## In3Sr9N2 (space group P-3m1)
r2SCAN results
electron occupation of the 5s subshell per indium atom: 1.7
normalized first moment of the occupied In 5s projected density of states about E_F: -4.92 eV
electron occupation of the 5p subshell per indium atom: 3.3
normalized first moment of the occupied In 5p projected density of states about E_F: -0.77 eV
electron occupation of the 2p subshell per nitrogen atom: 4.9
normalized first moment of the occupied N 2p projected density of states about E_F: -1.89 eV

## KSrVO4 (space group P212121)
r2SCAN results
electron occupation of the 3p subshell per potassium atom: 6.0
centroid of the occupied K 3p PDOS (E_VBM = 0): -11.41 eV
electron occupation of the 3d subshell per vanadium atom: 3.0
centroid of the occupied V 3d PDOS (E_VBM = 0): -2.71 eV
electron occupation of the 2p subshell per oxygen atom: 5.0
centroid of the occupied O 2p PDOS (E_VBM = 0): -1.62 eV

## RhBa6P2I3 (space group C2/m)
r2SCAN+rVV10 results
electron occupation of the 5p subshell per iodine atom: 5.7
centroid of the occupied I 5p PDOS (E_VBM = 0): -3.37 eV

## In3Pd4Sc (space group I4/mmm)
r2SCAN results
electron occupation of the 5p subshell per indium atom: 2.2
normalized first moment of the occupied In 5p projected density of states about E_F: -3.48 eV

## Fe5O2F8 (space group P21/c)
r2SCAN+U results
electron occupation of the 3d subshell per iron atom: 5.9
centroid of the occupied Fe 3d PDOS (E_VBM = 0): -4.71 eV
electron occupation of the 2p subshell per oxygen atom: 5.2
centroid of the occupied O 2p PDOS (E_VBM = 0): -3.51 eV
electron occupation of the 2p subshell per fluorine atom: 5.7
centroid of the occupied F 2p PDOS (E_VBM = 0): -5.61 eV

## Na4K2Ge2O7 (space group P2_1)
r2SCAN results
electron occupation of the 3p subshell per potassium atom: 6.0
centroid of the occupied K 3p PDOS (E_VBM = 0): -11.87 eV
electron occupation of the 4s subshell per germanium atom: 0.6
centroid of the occupied Ge 4s PDOS (E_VBM = 0): -6.02 eV
electron occupation of the 4p subshell per germanium atom: 1.0
centroid of the occupied Ge 4p PDOS (E_VBM = 0): -2.96 eV

## C15H10Cl2O2 (space group P-1)
r2SCAN+rVV10 results
electron occupation of the 2p subshell per carbon atom: 2.7
centroid of the occupied C 2p PDOS (E_VBM = 0): -5.14 eV
electron occupation of the 1s subshell per hydrogen atom: 0.7
centroid of the occupied H 1s PDOS (E_VBM = 0): -6.17 eV
electron occupation of the 2p subshell per oxygen atom: 4.7
centroid of the occupied O 2p PDOS (E_VBM = 0): -4.32 eV

## ordered AgTa0.5Nb0.5O3 (space group P2_12_12)
r2SCAN results
electron occupation of the 4d subshell per silver atom: 9.9
centroid of the occupied Ag 4d PDOS (E_VBM = 0): -1.27 eV
electron occupation of the 5d subshell per tantalum atom: 2.4
centroid of the occupied Ta 5d PDOS (E_VBM = 0): -4.53 eV
electron occupation of the 4d subshell per niobium atom: 2.5
centroid of the occupied Nb 4d PDOS (E_VBM = 0): -4.54 eV